{"formula": "Hg3NbF6", "sg": "No. 162", "xc": "r²SCAN, from the optical spectrum", "free-carrier plasma energy [eV]": 5.63}
{"formula": "klockmannite copper(II) selenide", "xc": "r²SCAN, from the optical spectrum", "free-carrier plasma energy [eV]": 3.26}
{"formula": "TaHg2In3Se2", "sg": "P-6m2", "xc": "r²SCAN+rVV10, from the optical spectrum", "free-carrier plasma energy [eV]": 4.49}
{"formula": "KIn2Sn2", "sg": "I4/mmm", "xc": "r²SCAN, from the optical spectrum", "free-carrier plasma energy [eV]": 4.36}
{"formula": "Pt2InS3", "sg": "No. 164", "xc": "r²SCAN, from the optical spectrum", "free-carrier plasma energy [eV]": 2.52}
{"formula": "Sr2Pt", "sg": "No. 225", "xc": "r²SCAN, from the optical spectrum", "free-carrier plasma energy [eV]": 1.60}
{"formula": "Ca2In5Si", "sg": "P4/mmm", "xc": "r²SCAN, from the optical spectrum", "free-carrier plasma energy [eV]": 7.11}
{"formula": "Pt5Ga3", "sg": "No. 65", "xc": "r²SCAN, from the optical spectrum", "free-carrier plasma energy [eV]": 4.86}
{"formula": "Hf3ZnN", "sg": "No. 63", "xc": "r²SCAN+rVV10, from the optical spectrum", "free-carrier plasma energy [eV]": 3.92}
{"formula": "LiSn", "sg": "No. 221", "xc": "r²SCAN+rVV10, from the optical spectrum", "free-carrier plasma energy [eV]": 9.25}
{"formula": "SrCu2Sb2", "sg": "No. 129", "xc": "r²SCAN, from the optical spectrum", "free-carrier plasma energy [eV]": 4.71}
{"formula": "Ti2AlC MAX phase", "sg": "P63/mmc", "case": "wavelength: 450, thickness: 10", "xc": "PBE, from the optical spectrum", "free-carrier plasma energy [eV]": 3.75}